Computed values

DFT-PBEsol run on cubic TiOsRuSi (space group #216) finished: ΔE_mix vs. Fm-3m TiRu₂Si and Fm-3m TiOs₂Si = -1.977 meV per atom
DFT-PBEsol run on cubic Ti₂OsRu₃Si₂ (space group #224) finished: ΔE_mix vs. Fm-3m TiRu₂Si and Fm-3m TiOs₂Si = 0.642 meV per atom